Calculated properties

At the r²SCAN level, Co on an interstitial site at the Shockley partial with a 30° angle between Burgers vector and dislocation line in elemental silicon [Fd-3m] (Burgers vector 1/6⟨112⟩, line along ⟨110⟩, glide plane (111), core structure: glide set, with its core atoms paired along the line, one defect per 15.4 Å of line) (remark: this method missed its lab check; for the charge and state that HSE06 prefers) shows a binding energy to the dislocation in charge state +1 (positive = attractive) of 0.14 eV, a binding energy to the dislocation in charge state 0 (positive = attractive) of 0.64 eV and a binding energy to the dislocation in charge state -1 (positive = attractive) of 0.92 eV.

At the r2SCAN ΔSCF level, C on the O site in alpha-quartz silicon(IV) oxide (charge +2, atom: O with 1 C at 1.28 Å and 1 Si at 1.79 Å, 1.2 Å from the defect) (remark: such values missed their lab check) shows an O 1s BE shift due to initial-state effects, relative to the perfect lattice of 4.79 eV.

According to HISS + transition-state theory with a kT/h prefactor, a Si dangling bond back-bonded to three O atoms near the interface of SiO2 on Si0.75Ge0.25(001) strained to Si (3.6 Å into the amorphous SiO2 from interface 2, total charge 0, reaction: Si-Cl + H2O → Si-OH + HCl) (remark: one path at one site in one model; not checked against measurements) has a log10 of the reverse-reaction rate per second with zero-point vibrational energy correction, 125 °C of -6.7 and a log10 of the reverse-reaction rate per second with zero-point vibrational energy correction, 400 °C of 1.5.

According to r2SCAN+rVV10, ferroelectric t-PbTiO3(001) (P4mm) between (001)-oriented silver plates with no voltage across them (17 cation planes thick, ending in TiO2, fcc Ag strained to fit the film, abrupt single-domain model, planes counted from the interface that the polarization points away from) (remark: not checked against measurements; the electrode is strained by up to 5.0%) has an electronic density of states D(E_F) in cation layer 7 of 0.00015 per eV per cation, an electronic density of states D(E_F) in cation layer 8 of 0.00012 per eV per cation, an electronic density of states D(E_F) in cation layer 9 of 0.0065 per eV per cation, an electronic density of states D(E_F) in cation layer 10 of 0.0010 per eV per cation, an electronic density of states D(E_F) in cation layer 11 of 0.13 per eV per cation and an electronic density of states D(E_F) in cation layer 12 of 0.0037 per eV per cation.

According to r²SCAN, rock salt GaN with compensating vacancies on 2.08% of the cation sites and compensating vacancies on 2.08% of the N sites (Ga47N47 periodic cell, no epitaxial constraint, relaxed lattice) (remark: the same calculation in r2SCAN+rVV10 missed its lab check) has an E − E_wz of 833.2 meV per formula unit.

According to TASK on r2SCAN geometries, Cd-doped InAs (F-43m, 6.25% of In sites substituted, 1.1×10²¹ cm⁻³) (non-SOC calculation, ordered array of charge-neutral dopants, undoped r2SCAN+rVV10 cell parameters) (remark: not checked against measurements) has a Fermi level penetration into the valence band (rigid bands of the pure host, same hole density) of 0.292 eV and a rigid-band density of states at the Fermi level of the undoped host at the same hole concentration of 6.1e+21 per eV per cm³.

At the ωB97X-D3(BJ) level, gaseous WCl5(AsH3)⁻ (triplet, anion of: (arsine)pentachlorotungsten) shows a zero-point energy of 0.851 eV.

According to scalar-relativistic CCSD(T), a single gas-phase pair of neutral Ge and Se atoms (energies in the center-of-mass system, collision at zero impact parameter, lowest state found) (remark: not checked against measurements) has a classical turning point at 1 eV of 1.644 Å, a classical turning point at 3 eV of 1.593 Å, a classical turning point at 10 eV of 1.470 Å, a classical turning point at 30 eV of 1.284 Å, a classical turning point at 100 eV of 1.029 Å and a classical turning point at 300 eV of 0.808 Å.

According to r2SCAN+rVV10, layered hexagonal AlN (constrained planar) with 25% of the cations replaced by In in complete columns along the c axis (Al36In12N48 periodic cell, no epitaxial constraint, relaxed lattice) (remark: not checked against measurements) has an E − E_wz of 359.2 meV per formula unit.

According to CCSD(T)//ωB97X-D3(BJ), the gas-phase dissociation AlH2(iBu) → AlH2 + iBu (remark: not checked against measurements) has a bond dissociation energy at 0 K of 3.33 eV.

At the r2SCAN+rVV10 level, P21/c Hf0.5Zr0.5O2 with 3.12% of the cations replaced by Mg, charge-balanced by O vacancies at 1.56% site concentration (on a (111) polar-phase template at +1% epitaxial strain, in its own energetically favored orientation, one Zr16Hf15MgO63 quasirandom configuration) shows a volume/cation of 33.12 Å³ and an average biaxial film stress σ_f (compressive negative) of -4.8 GPa.

At the ωB97M-V/C-PCM//B3LYP-D4 level, Si–O bond cleavage by H2SO4 in the low-k organosilicate cluster model Si(OSiH3)2(CH3)-OSiH3 in aqueous solution (3 more waters included explicitly, 1 mol dm⁻³ etchant with its components already associated, proceeds associatively) (remark: this method missed its lab check; the change with temperature is unreliable) shows a log10 of the per-bond transition state theory rate in s⁻¹ at 80 °C with 1 M preformed etchant complex of -0.6 and a log10 of the per-bond transition state theory rate in s⁻¹ at 160 °C with 1 M preformed etchant complex of 0.0.

According to ωB97M-V//ωB97X-D3(BJ), gaseous GaCl(NSi2H6) (name: chloro(disilylamido)gallium) (remark: not checked against measurements) has an adiabatic electron affinity EA_ad of 2.98 eV.

At the rev-vdW-DF2 level, Zn_Mo in MoSi2(10-11) (hexagonal, Si termination, site depth 4.6 Å) (remark: this method missed its lab check on pure metals) shows an energy to replace one molybdenum atom with zinc using the elemental solids as reservoirs of 3.33 eV.

At the r²SCAN level, a Ga atom (bonded to 4 O; 2.83 Å from the defect) at interstitial H (charge -1; as a hydroxyl; nearest metals Ga at 2.5 Å, Ga at 2.6 Å, Zn at 2.6 Å, In at 2.8 Å and Ga at 2.8 Å) in amorphous multicomponent oxide with In, Ga and Zn cations in a mole ratio of 1:2:1 (remark: such values missed their lab check; a learned potential made the glass; it may ionize in a larger cell; metals trap two of the electrons, and in HSE06 such forms are almost never as stable as charge +1) shows a nuclear quadrupole coupling constant C_Q of ⁷¹Ga of 22.3 MHz and a η (EFG) of 0.36.

According to optB88-vdW//rev-vdW-DF2, the CH3C(CH2)C(CH2)(CH3)O + O → CH3C(CH2)(O)C(CH2)CH2 + OH reaction with all species adsorbed on Ru(10-11) (remark: not checked against measurements) has a reaction energy at infinite separation of the adsorbed species of 0.18 eV.

At the PBEsol (partly with r2SCAN force constants) + T-matrix and Boltzmann transport level, Li on Al's site in wurtzite AlN [P63mc] (charge -2, no free-carrier scattering, 1e20 defects/cm³, averaged over directions) (remark: the same calculation in r2SCAN missed its lab check on dopants that give free carriers; the defect's scattering is probably a little low) shows a LTC at 300 K with the defect modelled solely by changes in interatomic force constants of 172 W m⁻¹ K⁻¹.

According to HSE06, Al on Si's site next to a vacancy of C in 4H-SiC [P63mc] (4H polytype, charge 0, spin 1/2, on the hexagonal site of C and the quasi-cubic site of Si, about Cs symmetry, nucleus: Si with 4 C at 1.88 Å, 3.01 Å from the atom with the most spin) (remark: the isotropic part lacks core polarization) has a ²⁹Si Fermi contact term of -27.3 MHz and an A_dip(²⁹Si) (A∥ = A_iso + 2A_dip) of -2.66 MHz.

According to r2SCAN-D4//ωB97X-D3(BJ), the gas-phase dipolar dissociation B(CF3)3 + e⁻ → B(CF3)2⁺ (rearranged) + CF3⁻ + e⁻ (remark: not checked against measurements) has a thermodynamic energy threshold E_thr at 0 K of 8.30 eV.

At the r²SCAN level, the Σ41 (443)[1-10] symmetric tilt grain boundary in bcc Ta (remark: may depend on the cell's size) shows a r_void,max (void center to nearest nucleus) of 2.15 Å.

At the r2SCAN+rVV10 level, the reaction GaCl2* + F* → Ga vacancy + GaFCl2(g) at a top Ga atom (originally bonded to 5 F) on five-coordinate site of GaF3(01-12) (simulation cell with a 2.01 nm² cross-section parallel to the surface) (remark: not checked against measurements; a state may be metastable) shows an E_des(etch product) of 3.77 eV.

According to RPBE//rev-vdW-DF2, CH3CN on Ni(111) (remark: the same calculation in rev-vdW-DF2 missed its lab check) has an adsorbate binding energy (negative = attractive) of -0.54 eV and a formation energy E_f with respect to gaseous CH4, NH3 and H2 of 2.95 eV.

According to r2SCAN-D4/SMD//B3LYP-D4, the breaking of the Ge-O bond of GeH3-OH with HF as the aqueous etchant (3 additional explicit water molecules, 1 M etchant, associative mechanism) (remark: this method missed its lab check; no saddle was found, so a constrained structure stands in for it) has a ΔG‡ for Ge-O bond cleavage via TS3 measured from the separated reactants at 25 °C of 17.0 kJ mol⁻¹.

According to ωB97M-V//ωB97X-D3(BJ), the gas-phase dissociation Ru(C2Me2)(CO)3⁺ → Ru(C2Me2)(CO)2 + CO⁺ (C2Me2: 2-butyne) (remark: not checked against measurements; far from the other functionals) has a 0 K dissociation energy of 8.60 eV.

At the r2SCAN on HSE06 geometries level, C on the O site in wurtzite zinc monoxide (charge -1, spin 1/2, about C1 symmetry, nucleus: Zn with 1 C at 1.96 Å and 3 O at 1.98 to 2.03 Å, 1.96 Å from the atom with the most spin) (remark: the isotropic part lacks core polarization) shows an isotropic part of the zinc-67 hyperfine coupling of 71.0 MHz and a ⁶⁷Zn anisotropic hyperfine constant b (A∥ = a + 2b) of 8.00 MHz.

According to transition-state theory on r2SCAN+rVV10, the reaction Si-O + HBr → Si-Br + H-O of one molecule with one Si-O bond in amorphous-phase Si2N2O (one bond chosen as representative, 1.63 Å long, coordination 2 O + 2 N at the attacked Si and 2 Si at the leaving O, angle at that O 135°) (remark: not checked against measurements; a learned potential made the glass; the highest of 2 saddles; no tunnelling or back reaction) has a log10 of the pre-exponential factor in s⁻¹ at 900 °C, including the zero-point contribution of 13.5.

According to HSE06, near-interface N vacancy in Si3N4/Si(001) (within a-Si3N4, 0.2 Å beyond interface 2, first shell of 3 Si) (remark: one site in one model; a nearby site is lower; a lower state of another sort isn't counted; this method missed its lab check; includes rebonding) has a configuration coordinate displacement ΔQ for the +3/+1 transition of 12.5 amu^½ Å.

According to LC-ωPBE-D3(BJ)/SMD//B3LYP-D4, aqueous-phase Si–C scission by F⁻ in the Si(OH)3-CH2SiH3 cluster model of SiC or SiCO (no further explicit waters, etchant at 1 mol/L, associative path) (remark: this method missed its lab check; B3LYP-D4 and ωB97M-V disagree, so the saddle may be misplaced; with so few waters the separated reactants lie too high, so the etchant seems too reactive) has an activation free energy at 25 °C (largest rise from the reactants or any earlier minimum) of 103.7 kJ mol⁻¹ and a log10 of the per-bond transition state theory rate in s⁻¹ at 25 °C in 1 M etchant of -5.4.

According to r2SCAN+rVV10//rev-vdW-DF2, Si2Cl6 on Si-terminated CoSi2(111) (remark: the same calculation in rev-vdW-DF2 missed its lab check) has an adsorbate binding energy (negative = attractive) of -0.51 eV and a formation energy E_f with respect to gaseous HCl, SiH4 and H2 of -5.43 eV.

According to PBEsol, randomly placed Al atoms on Mo sites in Mo3Al [Pm-3n] (12.0 per 100 lattice sites, or 16% of the Mo sites) has a density of 7.85 g/cc and a (V − V_perfect)/V_perfect at equal number of lattice sites (uncertainty ≥ 0.5 pp) of 0.8 %.

At the ωB97M-V without VV10//ωB97X-D3(BJ) level, gaseous MoI3 (name: molybdenum triiodide) (remark: not checked against measurements) shows a mean static electronic polarisability of 23.0 Å³.

At the r2SCAN-D4//ωB97X-D3(BJ) level, the gas-phase proton-transfer reaction MoOF4 + HCl → MoOClF3 + HF (remark: the same calculation in ωB97M-V missed its lab check on activation energies; part of the path wasn't followed, so the barrier may be higher) shows an enthalpy of the singlet transition state relative to the separated reactants at 298 K of 35.3 kJ mol⁻¹.